DFT results

## ZnO, Ag–vacancy complex (Ag(Zn)–V(O)), charge 0, spin 1/2, about Cs symmetry, nucleus: O with 4 Zn at 1.94 to 1.99 Å, 3.5 Å from the atom with the most spin, mean of 2 alike
r2SCAN on HSE06 geometries results
remark: this charge is never the stable one; in a test radical the isotropic part was over 25% off the all-electron value
¹⁷O isotropic hyperfine coupling constant: -12.4 MHz
uniaxial hyperfine constant b of the oxygen-17 nucleus (A∥ = a + 2b): -4.65 MHz

## gas-phase silylation reaction RuF₅ + SiH₄ → Ru(SiH₃)F₄ + HF
ωB97X-D3(BJ) results
remark: spin-contaminated; a species has a lower, rearranged form; a species is a high-lying doublet, not what would really form
ΔS_rxn at 298 K and 1 bar: 9.9 J/(mol K)

## clean Pt(111), reaction WF6 → WF5* + F* (dissociative adsorption), A = 1.07 nm² per surface cell
r2SCAN+rVV10 results
remark: its electronic state is in doubt
Bader net atomic charge on the reacting Pt atom, transition state: 0.30 e
Bader net atomic charge on the reacting W atom, transition state: 3.12 e
Bader net atomic charge on the reacting F atom, transition state: -0.58 e

## sublimation 1/3 Al3(C5Me5)3H6(s) → AlC10H17(g), Pna2_1 molecular solid, Z = 4
rev-vdW-DF2 results
remark: this method missed its lab check on differences between like compounds; this functional's sublimation energies depend on the pseudopotentials
electronic sublimation energy (no vibrational corrections): 123.1 kJ mol⁻¹
enthalpy of sublimation at 298 K, estimated as the static sublimation energy minus 2RT: 118.2 kJ mol⁻¹

## alpha-BeO, F–Li complex (F(O)–Li(Be)), most favourable atomic arrangement for each defect charge
DD-r2SCAN results
remark: not checked against measurements
lowest principal value of the force dipole tensor at defect charge q = 0 (positive when it dilates the crystal): 6.5 eV
intermediate eigenvalue of the elastic dipole tensor in charge state 0 (positive for lattice expansion): 7.4 eV
P1 in the 0 charge state (elastic dipole principal values ordered P1 ≥ P2 ≥ P3, positive for dilatation of the crystal): 8.0 eV

## hydroxylated m-HfO₂(1̄11) with 2.3 terminal OH, 2.3 bridging OH and 2.3 H₂O per nm², Cl atom (in Cl3Si; bonded to Si) of reacted SiCl4 (split into Cl3Si (on Hf and O) and Cl (with no bond to the surface)), adsorbate coverage of 0.76 per nm²
r2SCAN on r2SCAN+rVV10 geometries results
remark: other products may be lower
net Bader charge of the chlorine atom in the ground state: -0.74 e
Bader charge on core-ionised Cl, counting the hole's positive charge: 0.03 e
adsorbate Bader electron gain in the core-hole state (overstates charge transfer): 0.18

## tetragonal TiSrO₃, Mn-on-Ti substitution, charge 0, spin 3/2, about C1 symmetry, nucleus: Ti with 6 O at 1.87 to 2.04 Å, 3.87 Å from the atom with the most spin, mean of 3 alike
r2SCAN on HSE06 geometries results
remark: some of the distortion may be the host's own; its structure isn't quite that of the measured centre
integrated spin magnetization in the atom's Voronoi volume: 0.002 electrons

## gas-phase dissociative ionization e⁻ + PdCl2(tmeda) → PdCl(tmeda)⁺ + Cl + 2 e⁻, tmeda: tetramethylethylenediamine
PBE0-D3(BJ)//ωB97X-D3(BJ) results
remark: not checked against measurements
0 K thermochemical limit for the reaction: 9.62 eV